First-principles data

a-InGaZnO₄ (low density, 5.24 g/cc), O atom (bonded to 2 In and 2 Zn; 3.58 Å from the defect) at interstitial H (charge +1; as a hydroxyl; nearest metals Ga at 2.5 Å, Zn at 2.5 Å, Zn at 2.9 Å, In at 3.1 Å and In at 3.4 Å) by r²SCAN (remark: such values missed their lab check; a learned potential made the glass) → ¹⁷O C_Q 1.98 MHz, EFG tensor asymmetry 0.33